TiWO4 (space group P21/c, no. 14) by r2SCAN+rVV10 → spin polarisation of the current, negative for the minority spin 0.00 %, root-mean-square Fermi velocity 2.07 10⁵ m/s, lowest plasma frequency of any direction 0.90 eV, resistivity times mean free path 57.3 10⁻¹⁶ Ω m², resistivity times mean free path, along the best axis 45.2 10⁻¹⁶ Ω m², resistivity times mean free path, along the worst axis 117.8 10⁻¹⁶ Ω m²
Ba3Sb (space group C2/m, no. 12) by r2SCAN+rVV10 → spin polarisation of the current, negative for the minority spin 84 %, root-mean-square Fermi velocity 1.71 10⁵ m/s, lowest plasma frequency of any direction 0.55 eV, resistivity times mean free path 182.7 10⁻¹⁶ Ω m², resistivity times mean free path, along the best axis 129.8 10⁻¹⁶ Ω m², resistivity times mean free path, along the worst axis 279.5 10⁻¹⁶ Ω m²
NaCaIn4N4 (space group P2/m, no. 10) by r2SCAN+rVV10 → spin polarisation of the current, negative for the minority spin 0.00 %, root-mean-square Fermi velocity 1.17 10⁵ m/s, lowest plasma frequency of any direction 0.64 eV, resistivity times mean free path 85.1 10⁻¹⁶ Ω m², resistivity times mean free path, along the best axis 51.7 10⁻¹⁶ Ω m², resistivity times mean free path, along the worst axis 159.3 10⁻¹⁶ Ω m²
Cu3Se4 (space group R-3m) by r2SCAN → spin polarisation of the current, negative for the minority spin 0.00 %, lowest plasma frequency of any direction 2.80 eV, highest plasma frequency of any direction 3.39 eV, resistivity times mean free path 16.8 10⁻¹⁶ Ω m², resistivity times mean free path, along the best axis 16.1 10⁻¹⁶ Ω m², resistivity times mean free path, along the worst axis 18.5 10⁻¹⁶ Ω m²
Ti3GaN (space group Pm-3m) by r2SCAN → spin polarisation of the current, negative for the minority spin 0.00 %, lowest plasma frequency of any direction 1.91 eV, highest plasma frequency of any direction 1.91 eV, resistivity times mean free path 22.5 10⁻¹⁶ Ω m², resistivity times mean free path, along the best axis 22.5 10⁻¹⁶ Ω m², resistivity times mean free path, along the worst axis 22.5 10⁻¹⁶ Ω m²
Ag2HgZn2 (space group I4/mmm, no. 139) by r2SCAN+rVV10 → spin polarisation of the current, negative for the minority spin 0.00 %, root-mean-square Fermi velocity 12.96 10⁵ m/s, lowest plasma frequency of any direction 8.10 eV, resistivity times mean free path 9.6 10⁻¹⁶ Ω m², resistivity times mean free path, along the best axis 9.2 10⁻¹⁶ Ω m², resistivity times mean free path, along the worst axis 10.5 10⁻¹⁶ Ω m²
Ba8Bi10O27 (space group R-3, no. 148) by r2SCAN → spin polarisation of the current, negative for the minority spin 0.00 %, lowest plasma frequency of any direction 1.05 eV, highest plasma frequency of any direction 1.10 eV, resistivity times mean free path 150.4 10⁻¹⁶ Ω m², resistivity times mean free path, along the best axis 146.3 10⁻¹⁶ Ω m², resistivity times mean free path, along the worst axis 159.4 10⁻¹⁶ Ω m²
CaY2Te8Se2 (space group P-4m2, no. 115) by r2SCAN → spin polarisation of the current, negative for the minority spin 0.00 %, lowest plasma frequency of any direction 0.24 eV, highest plasma frequency of any direction 8.70 eV, resistivity times mean free path 15.8 10⁻¹⁶ Ω m², resistivity times mean free path, along the best axis 10.5 10⁻¹⁶ Ω m², root-mean-square Fermi velocity 15.59 10⁵ m/s